Calculated properties

Within PBEsol on HSE06 geometries, the F(O)–Nb(Hf) pair in monoclinic HfO2 (charge -1, spin 1/2, on the O site with 3 Hf at a mean 2.08 Å, about C1 symmetry, nucleus: Nb with 6 O at 2.10 to 2.28 Å and 1 F at 2.24 Å, part of the defect and with the most spin) (remark: not checked against measurements; this charge is never the stable one; the sign means little, as η is near 1) is found to have a quadrupole coupling eQVzz/h of ⁹³Nb of 32.2 MHz.